We ran Boltzmann equation in PET-MAD, on a structure that the potential relaxed and DFT didn't on PtSiS in P213, cubic (temperature: 300) and found that its average lattice thermal conductivity at room temperature from the Boltzmann transport equation with a machine-learned potential is 41.82 W/mK, its lattice thermal conductivity (LTC) along the highest-LTC direction, MLFF-based BTE, 300 K is 41.82 W/mK, its lowest principal lattice thermal conductivity (LTC) at room temperature from a phonon BTE calculation with a machine learning potential (MLP) is 41.82 W/mK, its lattice thermal conductivity anisotropy ratio κ_max/κ_min at room temperature (BTE, machine-learned potential) is 1.00, its direction-averaged LTC in the isotopically pure limit at room temperature (MLP-based phonon BTE) is 42.96 W/mK and its MLIP-BTE average phonon linewidth normalized by frequency at room temperature is 0.3 %. When WTlCsO4 in C2/m, monoclinic is calculated with DFT-r2SCAN, the ΔEf is -2.06 eV/atom. We ran r2SCAN+rVV10 on KGeH3 in R3m and found that its ΔEf is -0.16 eV/atom. We ran DFT-r2SCAN on GaMgLa in P-62m, hexagonal and found that its magnetic moment is 0.00 μB/atom. When In7Ti in Amm2, orthorhombic is calculated with DFT-r2SCAN, the magnetic moment is 0.18 μB/atom. We ran r2SCAN+rVV10 on NbCsSe2S in Cmc21, orthorhombic and found that its magnetic moment is 0.00 μB/atom. We ran DFT-HSE06 on Sn3NBr3 in P-6 and found that its calculated bandgap energy is 2.92 eV. When KBC7 in P-6m2, hexagonal is calculated with DFT-r2SCAN, the magnetic moment is 0.00 μB/atom. When TaO4Cl in P2, monoclinic is calculated with r2SCAN+rVV10, the lowest optical phonon frequency is -131 1/cm and the maximum zone-center phonon frequency with LO-TO splitting is 905 1/cm. When Sn2HgCa3Ba3 in P-62m, hexagonal is calculated with DFT-PBE, the magnetic moment is 0.00 μB/atom. When ScAuK2I6 in P4/mmm, tetragonal is calculated with DFT-r2SCAN, the ε∞ (r2SCAN) is 5.34. We ran a calculation of effective masses (r2SCAN on HSE06+D3's structure, without spin-orbit coupling) on PbSnI4 in C2/m and found that its average effective mass of holes is 0.86 m_e, its electron DOS mass is 0.50 m_e, its electron effective mass in the lightest direction is 0.27 m_e, its maximum directional electron effective mass is 2.15 m_e, its interband spacing to the next-higher band at the electron band edge is 0.42 eV and its hole DOS mass is 1.03 m_e. When Ga2MgGe2O8 in Cmce, orthorhombic is calculated with DD-r2SCANH with spin-orbit coupling, the DD-r2SCANH minimum direct gap minus fundamental gap is 0.04 eV. When InI in Cmcm, orthorhombic is calculated with DFT-r2SCAN, the density ρ is 5.31 g/cm³, the signed distance to the hull of all other phases (positive above) is -57 meV per atom and the atomization energy per atom is 2.37 eV/atom. Experimentally, it has a density of 5.39 g/cm³ (orthorhombic, calculated from unit cell) and a cohesive energy of 2.35 eV per atom. We ran DFT-r2SCAN on Pb2DyNa in I4/mmm, tetragonal and found that its V/N is 28.5 Å³/atom. When Tc3Ti in P4/mmm, tetragonal is calculated with DFT-r2SCAN, the V/N is 14.5 Å³/atom.